{"compound": "Au-In-Sn-Bi compound Au4InSnBi2", "space_group": "Imma, No. 74", "method": "r²SCAN", "mean Bader charge (Au) [e]": -0.69, "mean Bader charge (In) [e]": 0.77, "mean Bader charge (Sn) [e]": 0.78, "mean Bader charge (Bi) [e]": 0.61}
{"compound": "Zr3NbAl2C2", "space_group": "P3m1", "method": "r²SCAN", "mean Bader charge (Zr) [e]": 1.55, "mean Bader charge (Nb) [e]": 1.09, "mean Bader charge (Al) [e]": -0.77, "mean Bader charge (C) [e]": -2.09}
{"compound": "VAsP", "space_group": "C2/m, No. 12", "method": "r²SCAN", "mean Bader charge (V) [e]": 1.17, "mean Bader charge (As) [e]": -0.67, "mean Bader charge (P) [e]": -0.51}
{"compound": "NaLiMoO4 (sodium lithium molybdenum oxide)", "space_group": "Cmcm, No. 63", "method": "r²SCAN", "mean Bader charge (Na) [e]": 0.89, "mean Bader charge (Li) [e]": 0.91, "mean Bader charge (Mo) [e]": 2.69, "mean Bader charge (O) [e]": -1.12}
{"compound": "Co2Zn2B (cobalt zinc boride)", "space_group": "P4/mbm, No. 127", "method": "r²SCAN", "mean Bader charge (Co) [e]": -0.15, "mean Bader charge (Zn) [e]": 0.30, "mean Bader charge (B) [e]": -0.29}
{"compound": "Cu2AsO4", "space_group": "P-1, No. 2", "method": "r2SCAN+U", "mean Bader charge (Cu) [e]": 0.98, "mean Bader charge (As) [e]": 2.82, "mean Bader charge (O) [e]": -1.20}
{"compound": "Ac2LiSbS6", "space_group": "P21/c, No. 14", "method": "r²SCAN", "mean Bader charge (Li) [e]": 0.90, "mean Bader charge (Ac) [e]": 2.13, "mean Bader charge (Sb) [e]": 1.76, "mean Bader charge (S) [e]": -1.15}
{"compound": "Sr-Cu-Ga compound Sr3Cu9Ga2", "space_group": "Immm, No. 71", "method": "r²SCAN", "mean Bader charge (Sr) [e]": 1.34, "mean Bader charge (Cu) [e]": -0.41, "mean Bader charge (Ga) [e]": -0.15}
{"compound": "Ba-Rh-Ag compound Ba2RhAg", "space_group": "Amm2, No. 38", "method": "r²SCAN", "mean Bader charge (Ba) [e]": 1.10, "mean Bader charge (Rh) [e]": -1.32, "mean Bader charge (Ag) [e]": -0.87}
{"compound": "elpasolite-type N2H8NaGaF6", "method": "r²SCAN", "mean Bader charge (Na) [e]": 0.92, "mean Bader charge (Ga) [e]": 2.17, "mean Bader charge (N) [e]": -1.13, "mean Bader charge (H) [e]": 0.50, "mean Bader charge (F) [e]": -0.81}
{"compound": "Bi3In5S12 (bismuth indium sulfide)", "space_group": "Ia-3d, No. 230", "method": "r2SCAN+rVV10", "mean Bader charge (Bi) [e]": 1.47, "mean Bader charge (In) [e]": 1.39, "mean Bader charge (S) [e]": -0.95}
{"compound": "post-perovskite aluminum(III) oxide", "method": "r²SCAN", "mean Bader charge (Al) [e]": 2.59, "mean Bader charge (O) [e]": -1.73}